Calculated properties

compound & space group & case & theory & remark & result \\
\hline
(01$\bar{1}$2) InF$_{3}$ & - & reaction In* + 3 F* + 3 Ga(NMe2)3(g) → In vacancy + In(NMe2)3(g) + 3 GaF(NMe2)2(g) at a top In atom (originally bonded to 6 F), surface unit cell of 1.17 nm² & HSE06-D3(BJ)//r²SCAN+rVV10 & r2SCAN+rVV10 missed its lab check on which materials etch & ΔE$_{overall}$ per atom removed 4.42 eV \\
reaction of HBr with GaCl$_{2}$(H$_{2}$O)–AsH$_{2}$ (model compound for GaAs) that cleaves the Ga–As linkage in aqueous solution & - & 1 M pre-complexed etchant, +3 explicit H2O, new metal-ligand bond forms first & ωB97M-V/SMD//B3LYP-D4 & this method missed its lab check; the metal has fewer neighbors than in many solids, so may react far more easily than its film; the metal may hold too few waters; ωB97M-V's barriers on metals are below measured ones & gas-phase ΔE$_{el}$ part of the activation Gibbs energy at 25 °C -66.6 kJ mol⁻¹; contribution of implicit solvation to the free energy of activation at 25 °C 68.6 kJ mol⁻¹; vibrational zero-point term in the activation Gibbs energy at T = 25 °C -7.3 kJ mol⁻¹; thermal enthalpy contribution to ΔG‡ at 25 °C 2.1 kJ mol⁻¹; −TΔS contribution to ΔG‡ at 25 °C 50.4 kJ mol⁻¹ \\
individual Cu ad-atom on Cu(100) whose topmost layer has one in four atoms replaced by Co & - & - & GGA-PBEsol & the added element's arrangement is assumed & d$_{min}$(adatom–Co) at the lowest-energy adsorption site 2.36 Å; vertical adatom height in the most favourable adsorption site, referenced to the clean surface's outermost atom 1.54 Å; Bader charge at the most stable site -0.03 e; unsigned Hirshfeld spin moment of the adatom in its ground-state adsorption site 0.04 μ_B \\
BN* → B* + N* on Mo(321) & - & - & rev-vdW-DF2 & - & breaking B-N bond distance at the TS 2.03 Å; modulus of the imaginary harmonic frequency of the transition structure on a rigid slab 330 1/cm; Bader charge on the adsorbate in the transition state (net) -1.71 e; change in forward activation energy on including zero-point energy -0.06 eV \\
Al(111) with a terrace H density of 8.2 per nm² & - & etch step *AlH + *H → AlH2(g) (the Al is an adatom, and takes H from the terrace), surface unit cell of 1.10 nm² & r²SCAN+rVV10 & not checked against measurements & energy barrier 0.28 eV; reverse activation barrier relative to the adsorbed products 0.63 eV \\
amorphous Ga-Zn mixed oxide with a molar Ga-to-Zn ratio of 5:1 & - & O atom (bonded to 3 Ga; to 4 Ga without the defect; 3.39 Å from the defect) at interstitial H (charge -1; as H on metal; nearest metals Ga at 1.6 Å, Ga at 2.4 Å, Ga at 2.9 Å, Ga at 3.0 Å and Zn at 3.1 Å) & LAK on r²SCAN geometries & such values missed their lab check; a learned potential made the glass; usually not the lowest form at this charge & ¹⁷O C_Q 3.27 MHz \\
zirconium (Zr) & No. 194 & intrinsic I$_{1}$ fault on the (0001) plane, 3% out-of-plane compression, with work against the resulting constant stress counted in the energy & r²SCAN & rough & dilatation normal to the fault plane 0.03 Å \\
one Pd atom on free-standing graphene with a six-atom hole (one ring) whose 6 rim atoms are replaced by O & - & where it lands & r²SCAN+rVV10 & this method missed its lab check & distance from the sheet's mid-plane 2.09 Å \\